According to one-shot HSE06 on r2SCAN+rVV10 orbitals and geometries, a free-standing (100) slab of nonpolar orthorhombic (Pbcn) ZrO2 with 6 cation layers (ε∥ = +1.5% (biaxial), both faces clean, (hkl) in the 5.0 × 5.6 × 5.2 Å setting) (remark: this method missed its lab check; the Pbcn crystal isn't quite a minimum; the k-mesh can miss a band edge) has an ionisation potential from the bulk valence band maximum averaged over the two faces of 8.55 eV.

At the one-shot HSE06 on r2SCAN+rVV10 orbitals and geometries level, a free-standing (001) film of 6 cation layers cut from tetragonal (P42/nmc) Hf0.5Zr0.5O2 (indexed on a 3.6 × 3.6 × 5.2 Å cell, Hf and Zr in alternate planes, with 2 HF taken up on each face per 26 Å² cell) (remark: this method missed its lab check; it may have no barrier to the lower form; sensitive to the arrangement of H; only metastable; the k-mesh can miss a band edge) shows an ionisation potential from the bulk valence band maximum averaged over the two faces of 8.74 eV.

At the r2SCAN+rVV10 level, an unsupported (101) nanosheet comprising 8 cationic layers of orthorhombic Pca21-HfO2 (polar axis along c, 3 NH3 adsorbed on each surface per 36 Å² cell) (remark: the same calculation in HSE06 missed its lab check; it may have no barrier to the lower form; some molecules are loosely bound and turn easily; sensitive to the arrangement of H; only metastable; the k-mesh can miss a band edge) shows a bulk-referenced IP on the positive side of the polarization of 4.19 eV and an IE from the bulk valence band edge (P⁻ face) of 6.69 eV.

At the one-shot HSE06 on r2SCAN+rVV10 orbitals and geometries level, a free-standing (100) film of 8 cation layers cut from anatase (I41/amd) TiO2 (2×1 cell, with 2 NH3 taken up on each face per 72 Å² cell) (remark: this method missed its lab check; sensitive to the arrangement of H; the k-mesh can miss a band edge) shows an ionisation potential from the bulk valence band maximum averaged over the two faces of 6.85 eV.

According to r2SCAN+rVV10, a free-standing (11-20) film of 10 cation layers cut from wurtzite (P63mc) AlN (at -2% biaxial strain, bare) (remark: the same calculation in HSE06 missed its lab check; the k-mesh can miss a band edge) has an ionisation potential from the bulk valence band maximum averaged over the two faces of 6.06 eV.

At the one-shot HSE06 on r2SCAN+rVV10 orbitals and geometries level, a free-standing (01-12) film of 8 cation layers cut from α (corundum, R-3c) Ga2O3 (indexed on a 5.0 × 5.0 × 13.4 Å cell, with 1 H2O taken up on each face per 27 Å² cell) (remark: this method missed its lab check; sensitive to the arrangement of H; the k-mesh can miss a band edge) shows an ionisation potential from the bulk valence band maximum averaged over the two faces of 7.84 eV.

At the one-shot HSE06 on r2SCAN+rVV10 orbitals and geometries level, a free-standing (-111) slab of monoclinic (P21/c) HfO2 with 6 cation layers (bare, doped with 1 Al for Hf and 1 interstitial H per 44 Å² cell, dopants in the middle layers) (remark: not checked against measurements; the k-mesh can miss a band edge) shows a surface ionization potential on the side where the vacuum level lies higher of 7.59 eV, an E_vac − E_VBM at the surface with the lower E_vac of 7.34 eV, an E_vac − E_CBM at the surface with the higher vacuum level of 2.39 eV, an electron affinity (EA) on the lower-vacuum-level side of 2.14 eV and a calculated band gap (counting any surface states) of 5.2 eV.

According to HSE06 on r2SCAN+rVV10 geometries, a substrate-free film with 6 layers of cations cut parallel to (001) from a theta-phase Al2O3 crystal (C2/m) (hkl relative to a 11.8 Å × 2.9 Å × 5.6 Å cell, unpassivated) (remark: this method missed its lab check; it may have no barrier to the lower form; only metastable; the k-mesh can miss a band edge) has an ionisation potential from the bulk valence band maximum averaged over the two faces of 8.95 eV.